{"compound": "TaNiCu2", "space_group": "P4mm", "method": "hybrid DFT (HSE06)", "energy of formation [eV per atom]": 0.06}
{"compound": "Ag2 Ni1 O2", "space_group": "R-3m", "method": "DFT (r2SCAN)", "lowest optical phonon at the zone centre (negative if imaginary) [cm⁻¹]": -38.78}